{"compound": "IrSr6Ba8", "space_group": "R-3, No. 148", "system": "(11-20) surface plane, thickness t = 11.4 Å", "method": "PBEsol", "WF [eV]": 2.46}
{"compound": "Cu5CoTi6", "space_group": "Cmm2, No. 35", "system": "(010) surface plane, thickness t = 12.9 Å", "method": "HSE06", "WF [eV]": 4.26}
{"compound": "Mo3Ta2", "space_group": "R-3m, No. 166", "system": "(0001) surface plane, thickness t = 13.9 Å", "method": "AM05", "WF [eV]": 3.40}
{"compound": "Sn2MgNa6", "space_group": "C2/m, No. 12", "system": "(001) surface plane, thickness t = 9.2 Å", "method": "PBEsol", "WF [eV]": 2.82}
{"compound": "Sc5SeS5", "space_group": "P-1, No. 2", "system": "(010) surface plane, thickness t = 16.4 Å", "method": "r2SCAN", "WF [eV]": 3.40}
{"compound": "CuPd6Ba2P", "space_group": "R-3m, No. 166", "system": "(11-20) surface plane, thickness t = 6.8 Å", "method": "HSEsol", "WF [eV]": 3.27}
{"compound": "Cu2PtCo", "space_group": "I4/mmm, No. 139", "system": "(100) surface plane, thickness t = 3.6 Å", "method": "AM05", "WF [eV]": 4.70}
{"compound": "RuLaGe3", "space_group": "I4mm, No. 107", "system": "(100) surface plane, thickness t = 8.8 Å", "method": "SG4", "WF [eV]": 3.94}